DFT results

Task: estimate the PBEsol+D3 result for Cd₂Zn₆S₇Se (No. 156).
Answer: average electron effective mass 0.16 m0

Task: estimate the r2SCAN result for GaBiO₄ (No. 152).
Answer: average electron effective mass 0.43 m0

Q: What does r2SCAN give for SnZnSSe (P3m1)?
A: The average electron effective mass is 0.43 m0.

Task: estimate the PBE result for Ag3VO4 (C2/c) (-1.5% biaxial strain in the (001) plane).
Answer: average electron effective mass 1.42 m0

Task: estimate the PBE result for Ca2TiGeN4 (I-4) (-3% biaxial strain in the (001) plane).
Answer: average electron effective mass 0.86 m0

Task: estimate the PBEsol result for CuBiC2O6 (R-3).
Answer: average electron effective mass 1.51 m0

Q: What does PBEsol give for ordered Sc₀.₂₅In₀.₇₅N (No. 8)?
A: The average electron effective mass is 0.12 m0.

Task: estimate the PBEsol result for Cs2AgAsBr6 (Fm-3m).
Answer: average electron effective mass 0.25 m0

Task: estimate the PBEsol result for Ba3In2O3S3 (Imm2).
Answer: average electron effective mass 0.40 m0

Q: What does LDA give for TiSiC₂ (No. 156) (at 9 gigapascals)?
A: The average electron effective mass is 0.87 m0.

Task: estimate the PBEsol result for Cd₄HfSnO₈ (No. 10) (under biaxial strain of +1% in the (010) plane, other dimensions fixed).
Answer: average electron effective mass 0.16 m0

Task: estimate the PBE result for BaCaTi₂O₆ (No. 38) (remark: doubtful).
Answer: average electron effective mass 0.75 m0

Task: estimate the PBE result for Li₂AgAlN₂ (No. 31).
Answer: average electron effective mass 0.32 m0

Task: estimate the PBE result for GaAl₂N₃ (No. 186) (under +1.8% shear between [11̄00] and [0001]).
Answer: average electron effective mass 0.25 m0

Task: estimate the LDA result for Sr2TiSnO6 (Pmm2).
Answer: average electron effective mass 1.16 m0

Q: What does PBE+D3(BJ) give for Al₂Se₃ (aluminum selenide) (No. 164)?
A: The average electron effective mass is 0.26 m0.

Task: estimate the PBEsol result for w-boron nitride ((112̄0)-plane biaxial strain: +1.6%).
Answer: average electron effective mass 0.42 m0

Q: What does PBEsol give for Sc₃InB₂N₆ (No. 5)?
A: The average electron effective mass is 0.41 m0.

Q: What does r²SCAN+rVV10 give for CaSrSn₂O₆ (No. 121)?
A: The average electron effective mass is 0.32 m0.

Task: estimate the PBEsol result for ordered Hf₀.₂₅Ti₀.₇₅O₂ (No. 21).
Answer: average electron effective mass 0.66 m0

Q: What does PBEsol give for Hf₂Zr₂SnS₁₀ (No. 164)?
A: The average electron effective mass is 0.53 m0.

Task: estimate the LDA result for ordered AlAs₀.₇₅Sb₀.₂₅ (No. 160) ((101̄0)-plane biaxial strain: +2.4%) (remark: doubtful: the gap is so narrow that the bands may be inverted).
Answer: average electron effective mass 0.08 m0

Task: estimate the PBEsol result for SrPbHfTiO₆ (No. 47) ((001)-plane biaxial strain: -3%).
Answer: average electron effective mass 0.71 m0

Task: estimate the PBE result for ordered Cd₀.₂Zn₀.₈Te (No. 119) ([001] axis strained by +1%, remaining dimensions unchanged).
Answer: average electron effective mass 0.09 m0